Computed values

crystal & system & functional & remark & result \\
\hline
α-cristobalite SiO2(101) with 4.9 OCH3 per nm² & etch step (*O)3Si(OCH3) + HF(g) + NH3(g) → (*O)2SiF(OCH3) + *OH + NH3(g) (HF breaking the Si-O back bond, with NH3 as the proton's relay), 1.63 nm² cell & HSE06-D3(BJ)//r2SCAN+rVV10 with a CCSD(T) cluster correction & r2SCAN+rVV10 missed its lab check on barriers; a better way to the gas may need less & max(E_later − E_earlier) over all pairs of states on the reaction pathway, desorption included 1.44 eV \\
InF3(01-12) & ligand transfer F* + SiHCl(CH3)2 → Cl* + SiHF(CH3)2, which hands Cl to a top In atom (originally bonded to 6 F), 1.17 nm² cell & RPBE//r2SCAN+rVV10 & r2SCAN+rVV10 missed its lab check on barriers; a more strongly bound state lies off this path & largest cumulative energy rise from any state to a later one on the reaction and desorption pathway 0.57 eV \\